At the PBEsol ΔSCF on r2SCAN+rVV10 geometries level, a Sn atom (in C6H18N3Sn; bonded to 3 N) of reacted Sn(NMe2)4 (split into C6H18N3Sn (on Si) and C2H6N (on Si)) on bare Si(100) slab with p(2×2) dimer buckling (coverage 0.85 per nm²) (remark: not checked against measurements; other products may be lower) shows a core-level Sn 3d5/2 binding-energy shift (relative to Sn bonded to 4 N in gaseous Sn(NMe2)4) of -0.13 eV.
According to r2SCAN+rVV10//rev-vdW-DF2, CH$_{3}$O adsorbed on Ir(111) (1.03 nm² cell) has an adlayer formation energy per adsorbate at 1.0 nm⁻², from CH$_{4}$(g), H$_{2}$O(g) and H$_{2}$(g) of 1.09 eV, an adlayer formation energy per adsorbate at 2.9 nm⁻², from CH$_{4}$(g), H$_{2}$O(g) and H$_{2}$(g) of 1.11 eV, an adlayer formation energy per adsorbate at 4.8 nm⁻², from CH$_{4}$(g), H$_{2}$O(g) and H$_{2}$(g) of 1.12 eV, an adlayer formation energy per adsorbate at 5.8 nm⁻², from CH$_{4}$(g), H$_{2}$O(g) and H$_{2}$(g) of 1.13 eV, an adlayer formation energy per adsorbate at 6.8 nm⁻², from CH$_{4}$(g), H$_{2}$O(g) and H$_{2}$(g) of 1.11 eV and an adlayer formation energy per adsorbate at 7.8 nm⁻², from CH$_{4}$(g), H$_{2}$O(g) and H$_{2}$(g) of 1.15 eV.